{"formula": "NbOI2-type TaOFCl monolayer, F above / Cl below", "case": "structure relaxed starting from a polar configuration", "xc": "r2SCAN meta-GGA", "remark": "the same calculation in r2SCAN+rVV10 missed its lab check; it has no polar well", "polar displacement of the metals along the metal-oxygen chain axis [Å]": 0.000}
{"formula": "single-layer NbOBr2 with the NbOI2-type structure", "case": "ε = +2% along the halide-bridged direction, metal-oxygen chain axis held fixed, relaxed from a polar initial structure", "xc": "DFT (PBEsol)", "remark": "the same calculation in r2SCAN+rVV10 missed its lab check", "polar displacement of the metals along the metal-oxygen chain axis [Å]": 0.099}